Computed values

When interstitial C near the interface of SiO2 on the polar faces of 4H-SiC (model 3) (0.6 Å into the amorphous SiO2 from interface 2, the C face, (000-1), of 4H-SiC against SiO2, bonded to 1 C + 1 O at charge +2, bonded to 1 C + 1 H + 2 Si at charge -2) is calculated with HSE06 (remark: one site in one model; the defect moves or rebonds away from this site; this method missed its lab check), the isotropic hyperfine constant a_iso for C1̄3 on the atom carrying the most spin, charge state +1 is 100.5 MHz.